DFT results

[DFT-LDA] Mn6RuPtC2 in P4/mmm, #123, fixed Mn6RuPtN2 cell: calculated electronic band gap = 0.0 eV
[HSE06@PBE] NaLiClBr in R3m, #160, under uniaxial strain of -2.25% in the [0001] direction: calculated electronic band gap = 5.7 eV
[DFT-LDA] W4S3Se5 in P3m1, #156: calculated electronic band gap = 0.7 eV
[AM05] Si4C3Ge in Amm2, #38: calculated electronic band gap = 0.0 eV
[HSE06@PBE] Ga8Te3Se3S2 in Cm, #8, under uniaxial strain of +1.5% in the [010] direction: calculated electronic band gap = 1.1 eV
[HSE06 hybrid DFT] Pb2BiTaO6 in Fm-3m, #225: calculated electronic band gap = 1.6 eV
[DFT (PBE)] rock-salt RbCl in Fm-3m, #225: calculated electronic band gap = 5.1 eV [experiment: band gap 8.2 eV (NaCl type)]
[optB88-vdW] LiTiO2 in I41/amd, #141: calculated electronic band gap = 0.0 eV
[DFT-LDA] YAsSe2Te2 in P-6m2, #187, fixed YTaSe2Te2 cell: calculated electronic band gap = 0.0 eV
[DFT (PBEsol)] Ba2YCu5S6 in C2/m, #12, +1.5% (100) biaxial strain: calculated electronic band gap = 0.9 eV
[DFT (PBEsol)] La2ScAlO6 in P4/mmm, #123: calculated electronic band gap = 2.8 eV
[DFT (PBE)] CaFCl in P63/mmc, #194, +1% (11-20) biaxial strain: calculated electronic band gap = 5.5 eV